DFT results

Compound  Case  Theory  Remark  Transition level above valence band of 4H-SiC (-1/-2) [eV]
La on Si's site with added H near the interface of nitrided SiO2 on the polar faces of 4H-SiC  2.9 Å into the 4H-SiC from interface 1, the Si face, (0001), of 4H-SiC against nitrided SiO2  TASK  one site in one model; one charge is only metastable; not checked against measurements  3.00